Computed values

Q: What does r²SCAN give for Pb4BeS5 (space group No. 166)?
A: The density of states within about 0.2 eV of the Fermi level is 0.016 states/eV per atom.

Q: What does SevenNet-l3i5 (machine-learned potential) give for Sc3MgO (space group Pm-3m)?
A: The energy of formation is -1.4 eV/atom.

Task: estimate the PBEsol result for Zr2Ge (space group No. 140).
Answer: resistivity times mean free path, ρλ (in the basal plane) 24.54 10⁻¹⁶ Ω m², resistivity times mean free path, ρλ (along c) 12.01 10⁻¹⁶ Ω m², Poisson's ratio (Hill average) 0.218, longitudinal speed of sound in a polycrystal 5.862 km/s, transverse speed of sound in a polycrystal 3.520 km/s and elastic Debye temperature 431.2 K

Task: estimate the PBEsol result for VMo3 (space group No. 63).
Answer: density of states within about 0.2 eV of the Fermi level 0.558 states/eV per atom, shear modulus (Hill average) 111.8 GPa, Young's modulus (Hill average) 293.5 GPa, Poisson's ratio (Hill average) 0.312, longitudinal speed of sound in a polycrystal 6.547 km/s and transverse speed of sound in a polycrystal 3.421 km/s

Task: estimate the PBEsol result for W2BiAuO8 (space group No. 2).
Answer: lowest optical phonon at the zone centre (negative if imaginary) 44.54 cm⁻¹, mean electronic relative permittivity 6.326 and long-wavelength refractive index (mean over directions) 2.515

Task: estimate the HSE06 result for CaCuF6 (space group R-3) (+1.6% biaxial strain in the (0001) plane).
Answer: largest spin moment on one atom 0.579 μB

Q: What does TM give for GaPtLa2 (space group No. 123)?
A: The mean Fermi velocity is 3.935 10⁵ m/s.

Q: What does PBEsol give for AlNbO4 (space group P2/c) (remark: doubtful)?
A: The hole mass (harmonic mean over directions) is 2.068 m_e.

Task: estimate the PBEsol result for Ni3CoFe6 (space group No. 38).
Answer: volume 11 Å³/atom

Task: estimate the HSE06 result for CdNa2STe (space group No. 8).
Answer: calculated band gap 2.2 eV

Q: What does PBEsol give for AgZr6P2 (space group No. 189)?
A: The phonon-limited resistivity at 300 K is 75 μΩ cm.

Q: What does r²SCAN give for PbCdSn2Se4 (space group P2/m) (-0.75% uniaxial strain along [100])?
A: The lattice constant a is 7.246 Å, the lattice constant b is 4.242 Å, the lattice constant c is 7.370 Å, the density is 6.785 g/cm³, the mean distance to the nearest neighbour is 2.952 Å and the shortest distance from Sn to its first shell of neighbours is 2.949 Å.

Task: estimate the r²SCAN result for LaKGeF6 (space group No. 143) (remark: without LO-TO splitting).
Answer: top optical phonon 454 cm-1

Task: estimate the PBEsol result for Hf3SnO8 (space group No. 71) (remark: doubtful: two programs disagree under PBEsol).
Answer: mean lattice thermal conductivity at 300 K 18.07 W/(m K) and mean lattice thermal conductivity at 300 K with a single isotope of each element 18.22 W/(m K)

Task: estimate the HSE06 result for CrV (space group No. 221) (remark: doubtful: it includes the strain energy of another functional's geometry).
Answer: energy of formation 0.4 eV/atom

Q: What does vdW-DF3-opt2 give for AlHgSBr (space group No. 156) (lattice parameters set to HgAlSCl values)?
A: The lowest optical phonon at the zone centre (negative if imaginary) is 24.16 cm⁻¹.